Pd₂CoIn intermetallic (space group #123) by DFT-HSE06 → transverse speed of sound in a polycrystal 2.343 km/s, elastic Debye temperature 312.2 K
YFe₂NiGa₄ intermetallic (space group #166) by DFT-PBEsol → transverse speed of sound in a polycrystal 2.851 km/s, elastic Debye temperature 387.0 K
MgY₂Ag intermetallic (space group #46) by PET-OMAD-S (machine-learned potential) (remark: doubtful: it relaxed to a cell whose proportions differ from the given one's by over 8%) → transverse speed of sound in a polycrystal 1.962 km/s, elastic Debye temperature 225.0 K
NaO2Br (space group C2/c) by DFT-PBEsol → transverse speed of sound in a polycrystal 1.911 km/s, elastic Debye temperature 254.7 K
HgPb₂S₂I₂ (space group #12) by DFT (LDA) → transverse speed of sound in a polycrystal 1.296 km/s, elastic Debye temperature 139.1 K
Al4NPAs2 (space group P-4m2) by DFT-PBEsol → transverse speed of sound in a polycrystal 3.709 km/s, elastic Debye temperature 466.7 K
ScCo₂Sn intermetallic (space group #221) by DFT-PBEsol → transverse speed of sound in a polycrystal 3.029 km/s, elastic Debye temperature 411.2 K
CuBaO₆I (space group #163) by SevenNet-l3i5 (machine-learned potential) → transverse speed of sound in a polycrystal 2.588 km/s, elastic Debye temperature 346.8 K
W2FePt9 (space group P4/mmm) by DFT-PBEsol → transverse speed of sound in a polycrystal 2.254 km/s, elastic Debye temperature 306.3 K
La₂Y₂PtCu₃ intermetallic (space group #8) by MACE-MPA-0 (machine-learned potential) → transverse speed of sound in a polycrystal 1.498 km/s, elastic Debye temperature 174.9 K
MgHg2S3 (space group Cm) by PET-OMat-S (machine-learned potential) → transverse speed of sound in a polycrystal 1.768 km/s, elastic Debye temperature 200.8 K
potassium rubidium iodide KRb₃I₄ (space group #65) by DFT-r2SCAN → transverse speed of sound in a polycrystal 1.303 km/s, elastic Debye temperature 118.0 K
AlInPSb (space group #17) by DFT-PBEsol → transverse speed of sound in a polycrystal 2.542 km/s, elastic Debye temperature 281.5 K, hole mass (harmonic mean over directions) 0.119 m_e
TiMnInC (space group P63mc) by DFT-r2SCAN → transverse speed of sound in a polycrystal 3.629 km/s, elastic Debye temperature 488.6 K
NdSb₂O₄Cl (space group #123) by DFT-PBEsol → transverse speed of sound in a polycrystal 2.535 km/s, elastic Debye temperature 336.5 K
TiRu₂Ni intermetallic (space group #123), on the lattice of WRu2Ni by DFT-PBEsol → transverse speed of sound in a polycrystal 3.241 km/s, elastic Debye temperature 457.1 K
TaNi intermetallic (space group #51) by DFT-PBEsol → transverse speed of sound in a polycrystal 2.095 km/s, elastic Debye temperature 293.0 K
Gd3HfO (space group P-4m2) by DFT-PBEsol → transverse speed of sound in a polycrystal 2.075 km/s, elastic Debye temperature 245.9 K
cesium lithium zirconium selenide Cs₂Li₂ZrSe₄ (space group #21) by DFT-PBEsol → transverse speed of sound in a polycrystal 1.625 km/s, elastic Debye temperature 170.9 K
Sn2CdS3 (space group Cmmm), Cmmm order by MACE-MPA-0 (machine-learned potential) → transverse speed of sound in a polycrystal 1.946 km/s, elastic Debye temperature 226.5 K
mercury iridium fluoride HgIrF₆ (space group #148) by DFT-PBEsol → transverse speed of sound in a polycrystal 1.058 km/s, elastic Debye temperature 145.8 K
Al6SbAs5 (space group R3) by DFT-PBEsol → transverse speed of sound in a polycrystal 3.067 km/s, elastic Debye temperature 353.1 K
CaLa2RhO6 (space group R-3) by DFT-PBEsol → transverse speed of sound in a polycrystal 2.624 km/s, elastic Debye temperature 369.7 K
Al₄Ga₂P₃Sb₃ (space group #25) by PET-MAD-S 1.6 (machine-learned potential) → transverse speed of sound in a polycrystal 2.993 km/s, elastic Debye temperature 340.7 K